{"compound": "L11 NiCu (10-10)", "space_group": "R-3m", "system": "5.7 Å film", "method": "GGA-PBEsol", "total magnetic moment per atom [μB per atom]": 0.1}
{"compound": "tetragonal EuSrO₂ (110)", "space_group": "P4/mmm", "system": "10.3 Å film", "method": "GGA-PBE", "total magnetic moment per atom [μB per atom]": 1.7}
{"compound": "monoclinic LiNiO₂ (100)", "space_group": "C2/m", "system": "4.8 Å film", "method": "GGA-PBE", "total magnetic moment per atom [μB per atom]": 0.2}
{"compound": "B20 MnSi", "space_group": "P213", "system": "(001) surface, 4.5 Å film", "method": "AM05", "total magnetic moment per atom [μB per atom]": 1.1}